Computed values

| compound | system | method | remark | result |
|---|---|---|---|---|
| amorphous SiO2 with 4.1 OH/nm² | reaction O-H* + MoCl5 → O-MoCl4* + HCl at a full inhibitor layer of tris(dimethylamino)(methyl)silane (bound by SiMe(NMe2)3 + H* → SiC5H15N2* + C2H7N; 1.4 per nm²), supercell area of 1.45 nm² | optB88-vdW//r²SCAN+rVV10 | not checked against measurements; from a constrained structure, not a true saddle; one patch of a glass that a learned potential made; the slab has a lower form | E_TS relative to the separated reactants -0.31 eV; ΔE_TS, inhibited minus uninhibited surface, each at its best site 0.31 eV |
| amorphous silicon oxycarbide with 9% C and no H (modelled as Si42C10O64) | reaction Si-C + HF → Si-F + H-C of one molecule with one Si-C bond, at one 1.98 Å bond picked for a low product, with the attacked Si bonded to 3 O and 1 C, and the leaving C to 4 Si at angles of 108°, 108° and 120° to the bond | r²SCAN+rVV10 | barely checked against measurements; the glass is a bond-switching model; probably about 0.2 eV too low, to judge by coupled cluster on molecules | TS energy (relative to the isolated molecule and bare glass) 1.40 eV; barrier to reaction from the molecule's energetically most favourable state beside the bond 2.01 eV |
| amorphous TiO2 with 4.1 OH/nm² | reaction O-H* + HfCl4 → O-HfCl3* + HCl at a full inhibitor layer of ethanol (bound by EtOH + OH* → C2H5O* + H2O; 4.1 per nm²), less one molecule per cell,, supercell area of 1.46 nm² | HSE06-D3(BJ)//r²SCAN+rVV10 | not checked against measurements; from a constrained structure, not a true saddle; one patch of a glass that a learned potential made; the products lie above the transition state | E_TS relative to the separated reactants -1.34 eV; ΔE_TS, inhibited minus uninhibited surface, each at its best site 0.33 eV |
| amorphous-phase HfO2 | reaction Hf-O + CH3OH → Hf-OCH3 + H-O of one molecule with one Hf-O bond, one scissile bond of 2.4 Å picked for a low-energy TS, attacked Hf centre bearing 6 O, departing O bearing 4 Hf at 88°, 122° and 132° to the scissile bond | rev-vdW-DF2 on r²SCAN+rVV10 geometries | barely checked against measurements; a learned potential made the glass; other bonds change too; probably about 0.2 eV too low, to judge by coupled cluster on molecules; the search is unsure in glasses with a metal; the attacked bond doesn't fully break | TS energy (relative to the isolated molecule and bare glass) 1.05 eV; barrier to reaction from the molecule's energetically most favourable state beside the bond 0.93 eV |
| amorphous Si3N4 film surface with NH2 and NH site densities of 4.3 and 4.3 nm⁻², respectively | reaction N-H* + HfCp(NMe2)3 → N-Hf(C5H5)(NMe2)2* + HNMe2 (HfCp(NMe2)3 = (cyclopentadienyl)tris(dimethylamido)hafnium) at a full inhibitor layer of trichloro(propyl)silane (bound by Si(nPr)Cl3 + H* → SiC3H7Cl2* + HCl; 2.6 per nm²), less one molecule per cell,, supercell area of 1.16 nm² | HSE06-D3(BJ)//r²SCAN+rVV10 | not checked against measurements; its edge-sharing tetrahedra may be unusually reactive; one patch of a glass that a learned potential made; the slab has a lower form | E_TS relative to the separated reactants 0.91 eV; barrier height measured from the adsorbed state 1.70 eV; ΔE_TS, inhibited minus uninhibited surface, each at its best site 1.50 eV; final-state energy with products adsorbed, relative to reactants at infinite separation 0.90 eV; net reaction energy with reactants and products at infinite separation 0.32 eV |
| bare Mo(110) surface | reaction MoCl5 → MoCl4* + Cl* at a full inhibitor layer of acetylacetone (enol) (bound by Hacac → C5H7O2* + ½ H2; 3.3 per nm²), less one molecule per cell,, supercell area of 1.54 nm² | r²SCAN+rVV10 | not checked against measurements; an unconfirmed saddle | E_TS relative to the separated reactants -3.26 eV; barrier height measured from the adsorbed state 0.50 eV |
| amorphous-phase MgSiO3 | reaction Mg-O + HF → Mg-F + H-O of one molecule with one Mg-O bond, at one 3.05 Å bond picked as typical, with the attacked Mg bonded to 5 O, and the leaving O to 2 Si at angles of 77° and 149° to the bond | rev-vdW-DF2 on r²SCAN+rVV10 geometries | barely checked against measurements; a learned potential made the glass; other bonds change too; probably about 0.2 eV too low, to judge by coupled cluster on molecules; the search is unsure in glasses with a metal; the attacked bond doesn't fully break; counted from a lower form of the glass | TS energy (relative to the isolated molecule and bare glass) 0.43 eV |
| amorphous MoO3 with 4.1 OH per nm² (a model of molybdenum's native oxide) | reaction Mo(NtBu)2(NMe2)2 → Mo(NtBu)2(NMe2)* + NMe2* (Mo(NtBu)2(NMe2)2 = bis(tert-butylimido)bis(dimethylamido)molybdenum), 1.46 nm² cell | rev-vdW-DF2//r²SCAN+rVV10 | r2SCAN+rVV10 missed its lab check on barriers; from a constrained structure, not a true saddle; one patch of a glass that a learned potential made | E_TS relative to the separated reactants -0.66 eV |